Within LC-ωPBE-D3(BJ)/SMD//B3LYP-D4, the NH3-assisted H2O2 oxidation of the Si-Si bond of the Si model cluster SiH(SiH3)2-SiH3 in aqueous solution (stepwise oxidation by 1 molar preassociated etchant with 3 added explicit waters) (remark: this method missed its lab check) is found to have a Gibbs energy of the reactant complex relative to the separated reactants (25 °C) of 27.5 kJ/mol, a Gibbs energy of the first transition state relative to the separated reactants (Si-O forms, 25 °C) of 56.2 kJ/mol, a Gibbs energy of the intermediate relative to the separated reactants (with the bond whole, 25 °C) of 47.7 kJ/mol, a Gibbs energy of the second transition state relative to the separated reactants (Si-O forms, Si-Si breaks, O-O breaks and H transfer, 25 °C) of 114.4 kJ/mol and a Gibbs energy of the product complex relative to the separated reactants (25 °C) of -442.8 kJ/mol. Within DLPNO-CCSD(T)/CBS//B3LYP-D4 plus ωB97M-V/SMD solvation, the Si(GeH3)(OH)2-GeH3 + H2O2 reaction in water (Si–Ge bond oxidation, cluster model of SiGe) (explicit solvation by 3 extra waters, 1 molar etchant, oxidation in more than one elementary step) (remark: this method missed its lab check) is found to have a Gibbs energy of the reactant complex relative to the separated reactants (25 °C) of 25.1 kJ/mol, a Gibbs energy of the first transition state relative to the separated reactants (Si-O forms and H transfer, 25 °C) of 79.9 kJ/mol, a Gibbs energy of the intermediate relative to the separated reactants (adduct, 25 °C) of 77.1 kJ/mol, a Gibbs energy of the second transition state relative to the separated reactants (Ge-O forms, Si-Ge breaks, O-O breaks and 2 H transfers, 25 °C) of 97.4 kJ/mol and a Gibbs energy of the product complex relative to the separated reactants (25 °C) of -456.5 kJ/mol. Within r2SCAN-D4/SMD//B3LYP-D4, the aqueous cleavage of the Si-O bond of Si(OH)F2-OSiH3 (a cluster model of SiO2) by water (3 further explicit waters, in pure water, associative path) (remark: this method missed its lab check) is found to have a Gibbs energy of the reactant complex relative to the separated reactants (25 °C) of 6.7 kJ/mol, a Gibbs energy of the first transition state relative to the separated reactants (Si-O forms, 25 °C) of 23.8 kJ/mol, a Gibbs energy of the first intermediate relative to the separated reactants (adduct, 25 °C) of 12.4 kJ/mol, a Gibbs energy of the second intermediate relative to the separated reactants (adduct, 25 °C) of 19.9 kJ/mol, a Gibbs energy of the third transition state relative to the separated reactants (H transfer, 25 °C) of 28.4 kJ/mol and a Gibbs energy of the third intermediate relative to the separated reactants (adduct, 25 °C) of 32.6 kJ/mol. Within PBE0-D3(BJ)/SMD//B3LYP-D4, the aqueous cleavage of the Sn-O bond of Sn(CH3)(OH)2-OSn(OH)2CH3 (a cluster model of a tin-oxo resist) by Cl⁻ (3 added explicit waters, c(etchant) = 1 mol/L, via initial addition of the new group to the metal) (remark: this method missed its lab check; includes the metal's uptake of water; the metal may hold too few waters; forms with a further bridge, which can be much lower, were left out) is found to have a Gibbs energy of the reactant complex relative to the separated reactants (25 °C) of -0.6 kJ/mol, a Gibbs energy of the intermediate relative to the separated reactants (with the bond whole and a new group other than water on the metal, 25 °C) of -19.9 kJ/mol, a Gibbs energy of the second transition state relative to the separated reactants (Sn-O breaks, 25 °C) of 6.5 kJ/mol and a Gibbs energy of the product complex relative to the separated reactants (25 °C) of -9.9 kJ/mol. the aqueous cleavage of the Si-N bond of SiH2(NH2)-NHSiH3 (a cluster model of hydrogen-rich nitride or polysilazane) by acid hydrolysis with H3O⁺ (3 further explicit waters, etchant at 1 mol/L, associative path) was studied in r2SCAN-D4/SMD//B3LYP-D4 (remark: this method missed its lab check), where its Gibbs energy of the reactant complex relative to the separated reactants (25 °C) equals -5.9 kJ/mol, its Gibbs energy of the first intermediate relative to the separated reactants (adduct, 25 °C) equals -20.2 kJ/mol, its Gibbs energy of the second intermediate relative to the separated reactants (adduct, 25 °C) equals -13.7 kJ/mol, its Gibbs energy of the third transition state relative to the separated reactants (H transfer, 25 °C) equals -9.3 kJ/mol, its Gibbs energy of the third intermediate relative to the separated reactants (adduct, 25 °C) equals -50.6 kJ/mol and its Gibbs energy of the product complex relative to the separated reactants (25 °C) equals -63.3 kJ/mol. the wet-etch step in which aqueous OH⁻ cleaves the Si-Si bond of the Si(OSiH3)2(SiH3)-SiH3 cluster representing the silicon underlying the native oxide (1 M etchant, 3 more waters treated explicitly, associative channel) was studied in ωB97M-V/C-PCM//B3LYP-D4 (remark: this method missed its lab check), where its Gibbs energy of the reactant complex relative to the separated reactants (25 °C) equals 43.0 kJ/mol, its Gibbs energy of the first intermediate relative to the separated reactants (adduct, 25 °C) equals -2.7 kJ/mol, its Gibbs energy of the second transition state relative to the separated reactants (Si-Si breaks, 25 °C) equals 0.6 kJ/mol, its Gibbs energy of the second intermediate relative to the separated reactants (with the bond broken and a new group on the center, 25 °C) equals -24.6 kJ/mol, its Gibbs energy of the third transition state relative to the separated reactants (H transfer, 25 °C) equals -22.0 kJ/mol and its Gibbs energy of the product complex relative to the separated reactants (25 °C) equals -133.3 kJ/mol. the aqueous oxidation of the Si-H bond of Si(GeH3)(SiH3)2-H (a cluster model of SiGe) by HO2⁻ (3 further explicit waters, etchant at 1 mol/L, multistep oxidation) was studied in LC-ωPBE-D3(BJ)/SMD//B3LYP-D4 (remark: this method missed its lab check), where its Gibbs energy of the reactant complex relative to the separated reactants (25 °C) equals 32.7 kJ/mol, its Gibbs energy of the first transition state relative to the separated reactants (Si-O forms, 25 °C) equals 41.4 kJ/mol, its Gibbs energy of the intermediate relative to the separated reactants (adduct, 25 °C) equals 33.2 kJ/mol, its Gibbs energy of the second transition state relative to the separated reactants (H-O forms, Si-H breaks and O-O breaks, 25 °C) equals 121.1 kJ/mol and its Gibbs energy of the product complex relative to the separated reactants (25 °C) equals -407.6 kJ/mol. the cleavage of the Sn–O bond by aqueous F⁻ in the Sn(OH)3-OSn(OH)3 cluster model of SnO2 (2 added explicit waters, c(etchant) = 1 mol/L, via initial addition of the new group to the metal) was studied in LC-ωPBE-D3(BJ)/SMD//B3LYP-D4 (remark: this method missed its lab check; includes the metal's uptake of water; the metal may hold too few waters; forms with a further bridge, which can be much lower, were left out), where its Gibbs energy of the reactant complex relative to the separated reactants (25 °C) equals -57.1 kJ/mol, its Gibbs energy of the first transition state relative to the separated reactants (Sn-F forms and H transfer, 25 °C) equals -44.4 kJ/mol, its Gibbs energy of the intermediate relative to the separated reactants (with the bond whole and a new group other than water on the metal, 25 °C) equals -101.4 kJ/mol, its Gibbs energy of the second transition state relative to the separated reactants (Sn-O breaks, 25 °C) equals -57.8 kJ/mol and its Gibbs energy of the product complex relative to the separated reactants (25 °C) equals -67.5 kJ/mol. the aqueous cleavage of the Si-O bond of Si((CH2)3NH2)(OH)2-OSiH3 (a cluster model of a low-k film or a silane's monolayer) by HF2⁻ (1 M etchant, 3 more waters treated explicitly, associative channel) was studied in LC-ωPBE-D3(BJ)/SMD//B3LYP-D4 (remark: this method missed its lab check), where its Gibbs energy of the reactant complex relative to the separated reactants (25 °C) equals -4.3 kJ/mol, its Gibbs energy of the first transition state relative to the separated reactants (Si-F forms, 25 °C) equals 34.1 kJ/mol, its Gibbs energy of the intermediate relative to the separated reactants (adduct, 25 °C) equals 20.7 kJ/mol, its Gibbs energy of the second transition state relative to the separated reactants (Si-O breaks, 25 °C) equals 50.7 kJ/mol and its Gibbs energy of the product complex relative to the separated reactants (25 °C) equals 16.6 kJ/mol. the wet-etch step in which aqueous HF2⁻ and NH4⁺ together break the Si-O bond of the SiO2 model SiF3-OSiH3 (explicit solvation by 3 extra waters, 1 molar etchant in preassociated form, associative channel) was studied in LC-ωPBE-D3(BJ)/SMD//B3LYP-D4 (remark: this method missed its lab check), where its Gibbs energy of the reactant complex relative to the separated reactants (25 °C) equals 24.1 kJ/mol, its Gibbs energy of the first transition state relative to the separated reactants (Si-F forms and H transfer, 25 °C) equals 28.6 kJ/mol, its Gibbs energy of the first intermediate relative to the separated reactants (adduct, 25 °C) equals -14.4 kJ/mol, its Gibbs energy of the second transition state relative to the separated reactants (Si-F forms and 3 H transfers, 25 °C) equals 8.4 kJ/mol, its Gibbs energy of the second intermediate relative to the separated reactants (adduct, 25 °C) equals -31.2 kJ/mol and its Gibbs energy of the third transition state relative to the separated reactants (Si-O breaks, 25 °C) equals -8.6 kJ/mol. Within PBE0-D3(BJ)/SMD//B3LYP-D4, the aqueous cleavage of the Si-O bond of SiF3-OSiH3 (a cluster model of SiO2) by HF with HCl (3 further explicit waters, etchant at 1 mol/L, its parts already together, associative path) (remark: this method missed its lab check) is found to have a Gibbs energy of the reactant complex relative to the separated reactants (25 °C) of 25.8 kJ/mol, a Gibbs energy of the first transition state relative to the separated reactants (Si-F forms and H transfer, 25 °C) of 41.0 kJ/mol, a Gibbs energy of the first intermediate relative to the separated reactants (adduct, 25 °C) of 30.0 kJ/mol, a Gibbs energy of the second intermediate relative to the separated reactants (adduct, 25 °C) of 38.2 kJ/mol, a Gibbs energy of the third intermediate relative to the separated reactants (adduct, 25 °C) of 26.5 kJ/mol and a Gibbs energy of the fourth transition state relative to the separated reactants (Si-O breaks and H transfer, 25 °C) of 47.9 kJ/mol. Within ωB97M-V/C-PCM//B3LYP-D4, the HF-assisted H2O2 oxidation of the Si-Si bond of the Si model cluster Si(SiH3)(OH)2-SiH3 in aqueous solution (stepwise oxidation by 1 molar preassociated etchant with 3 added explicit waters) (remark: this method missed its lab check) is found to have a Gibbs energy of the reactant complex relative to the separated reactants (25 °C) of 17.3 kJ/mol, a Gibbs energy of the first transition state relative to the separated reactants (Si-O forms and H transfer, 25 °C) of 77.5 kJ/mol, a Gibbs energy of the intermediate relative to the separated reactants (adduct, 25 °C) of 73.5 kJ/mol, a Gibbs energy of the second transition state relative to the separated reactants (Si-O forms, Si-Si breaks, O-O breaks and 2 H transfers, 25 °C) of 93.6 kJ/mol and a Gibbs energy of the product complex relative to the separated reactants (25 °C) of -536.6 kJ/mol. the cleavage of the Si–Ge bond by aqueous F⁻ in the SiH2(GeH3)-GeH3 cluster model of SiGe (1 M etchant, 3 more waters treated explicitly, associative channel) was studied in ωB97M-V/SMD//B3LYP-D4 (remark: this method missed its lab check), where its Gibbs energy of the reactant complex relative to the separated reactants (25 °C) equals 34.7 kJ/mol, its Gibbs energy of the first transition state relative to the separated reactants (Si-F forms, 25 °C) equals 55.6 kJ/mol, its Gibbs energy of the first intermediate relative to the separated reactants (adduct, 25 °C) equals 48.2 kJ/mol, its Gibbs energy of the second intermediate relative to the separated reactants (with the bond broken and a new group on the center, 25 °C) equals 68.1 kJ/mol, its Gibbs energy of the third intermediate relative to the separated reactants (with the bond broken and a new group on the center, 25 °C) equals 65.7 kJ/mol and its Gibbs energy of the fourth transition state relative to the separated reactants (H transfer, 25 °C) equals 77.5 kJ/mol. Within LC-ωPBE-D3(BJ)/SMD//B3LYP-D4, the cleavage of the Si–H bond in the silicon cluster model Si(SiH3)2(OH)–H by HF in aqueous solution (1 M etchant, 3 more waters treated explicitly, associative channel) (remark: this method missed its lab check) is found to have a Gibbs energy of the reactant complex relative to the separated reactants (25 °C) of 18.6 kJ/mol, a Gibbs energy of the intermediate relative to the separated reactants (adduct, 25 °C) of 60.5 kJ/mol, a Gibbs energy of the second transition state relative to the separated reactants (Si-H breaks and H transfer, 25 °C) of 68.5 kJ/mol and a Gibbs energy of the product complex relative to the separated reactants (25 °C) of -62.0 kJ/mol. Within ωB97M-V/SMD//B3LYP-D4, the cleavage of the Si–O bond by aqueous F⁻ in the Si(OH)3-OSi(OH)3 cluster model of SiO2 (no further explicit waters, etchant at 1 mol/L, associative path) (remark: this method missed its lab check; with so few waters the separated reactants lie too high, so the etchant seems too reactive) is found to have a Gibbs energy of the reactant complex relative to the separated reactants (25 °C) of -64.5 kJ/mol, a Gibbs energy of the first transition state relative to the separated reactants (Si-F forms, 25 °C) of -41.6 kJ/mol, a Gibbs energy of the intermediate relative to the separated reactants (adduct, 25 °C) of -63.5 kJ/mol, a Gibbs energy of the second transition state relative to the separated reactants (Si-O breaks, 25 °C) of -24.7 kJ/mol and a Gibbs energy of the product complex relative to the separated reactants (25 °C) of -36.8 kJ/mol. Within ωB97M-V/C-PCM//B3LYP-D4, the reaction of HCl with Ge(OGeH3)(OH)2–OGeH3 (model compound for GeO2) that cleaves the Ge–O linkage in aqueous solution (explicit solvation by 3 extra waters, 1 molar etchant in preassociated form, associative channel) (remark: this method missed its lab check) is found to have a Gibbs energy of the reactant complex relative to the separated reactants (25 °C) of 13.3 kJ/mol, a Gibbs energy of the first transition state relative to the separated reactants (Ge-Cl forms and H transfer, 25 °C) of 4.5 kJ/mol, a Gibbs energy of the intermediate relative to the separated reactants (adduct, 25 °C) of -1.7 kJ/mol, a Gibbs energy of the second transition state relative to the separated reactants (Ge-O breaks, 25 °C) of 12.3 kJ/mol and a Gibbs energy of the product complex relative to the separated reactants (25 °C) of 13.1 kJ/mol.